DFT results

When Ti5CN4 in Immm is calculated with PBE, the average DOS within approximately ±0.2 eV of the Fermi level is 0.387 states/eV per atom. We ran PBEsol on ordered Cd0.5Zn0.5 in P-6m2 and found that its average DOS within approximately ±0.2 eV of the Fermi level is 0.264 states/eV per atom and its mean magnitude of the group velocity on the Fermi surface is 12.66 10⁵ m/s. When CsCl-type RuSi in Pm-3m is calculated with WC, the average DOS within approximately ±0.2 eV of the Fermi level is 0.123 states/eV per atom. When CuZnO2 in P3m1 is calculated with RPBE, the average DOS within approximately ±0.2 eV of the Fermi level is 0.766 states/eV per atom and the mean magnitude of the group velocity on the Fermi surface is 1.895 10⁵ m/s. When RuFe in R-3m is calculated with WC (remark: not the ground state), the average DOS within approximately ±0.2 eV of the Fermi level is 1.254 states/eV per atom, the mean magnitude of the group velocity on the Fermi surface is 3.792 10⁵ m/s, the spin polarization around the Fermi energy is 3.04 % and the highest spin magnetic moment among all atomic sites is 2.013 Bohr magnetons. When WMoSiN in Pmm2 is calculated with revPBE, the average DOS within approximately ±0.2 eV of the Fermi level is 0.436 states/eV per atom and the mean magnitude of the group velocity on the Fermi surface is 3.632 10⁵ m/s. When PbGe4 in I-4m2 is calculated with PBE (remark: doubtful), the average DOS within approximately ±0.2 eV of the Fermi level is 0.131 states/eV per atom. When TaWSe4 in P-6m2 is calculated with r²SCAN, the average DOS within approximately ±0.2 eV of the Fermi level is 0.409 states/eV per atom. We ran SCAN on WAs in P63mc and found that its average DOS within approximately ±0.2 eV of the Fermi level is 0.887 states/eV per atom and its mean magnitude of the group velocity on the Fermi surface is 3.733 10⁵ m/s. We ran r2SCAN+rVV10 on ScLaBiRuO6 in R3 and found that its average DOS within approximately ±0.2 eV of the Fermi level is 0.387 states/eV per atom, its spin polarization around the Fermi energy is -100 % and its highest spin magnetic moment among all atomic sites is 0.804 Bohr magnetons. We ran PBEsol on Ca3In in Fm-3m and found that its average DOS within approximately ±0.2 eV of the Fermi level is 0.701 states/eV per atom and its mean magnitude of the group velocity on the Fermi surface is 3.991 10⁵ m/s. When rock-salt BP is calculated with BLYP, the average DOS within approximately ±0.2 eV of the Fermi level is 0.379 states/eV per atom and the mean magnitude of the group velocity on the Fermi surface is 10.98 10⁵ m/s.